With transition-state theory on optB88-vdW//r2SCAN+rVV10 (no better than guessing on published processes), we obtain for the initial uptake of tetrakis(dimethylamido)hafnium after the inhibitor (dimethylamino)trimethylsilane (100 Pa; a layer with a one-molecule gap in each cell wherever it stays) on bare W(110) versus hydroxylated monoclinic ZrO2(-111), with 4.5 bridging OH per nm² (precursor at 10 Pa) (remark: r2SCAN+rVV10 missed its lab check on sticking probabilities; first steps on ideal surfaces, not a film's selectivity; this approach missed its lab check on selectivity; uptake on W(110) may be too high) a log10 of the uptake rate ratio of W(110) to ZrO2 at 150 °C of 4.7.